{"compound": "amorphous InGaZnO4 (cooled at 270 K/ps)", "system": "In atom (bonded to 5 O; to 6 O without the defect; 2.09 Å from the defect) at an O vacancy holding one H (charge +1; as H on metal; the missing O was bonded to 2 In and 1 Ga; nearest metals Ga at 1.9 Å, In at 2.1 Å, In at 2.5 Å, Ga at 3.5 Å and In at 3.5 Å)", "method": "DFT (r2SCAN)", "remark": "such values missed their lab check, which had only other elements; a learned potential made the glass", "¹¹⁵In C_Q [MHz]": 322, "electric-field-gradient (EFG) asymmetry η": 0.40}